{"formula": "h-BN", "sg": "P63/mmc", "case": "O on N's site next to interstitial H, at the measured lattice, charge +1, spin 1/2, about Cs symmetry, nucleus: B with 1 H at 1.35 Å, 2 N at 1.45 Å and 1 O at 1.55 Å, 1.35 Å from the atom with the most spin", "xc": "DFT-HSE06", "nuclear quadrupole coupling constant of ¹¹B [MHz]": -2.16, "asymmetry parameter η": 0.68, "Voronoi spin population of the atom [electrons]": 0.053, "site-projected net spin of s character (PAW sphere) [electrons]": 0.004, "site-projected net spin of p character (PAW sphere) [electrons]": 0.063}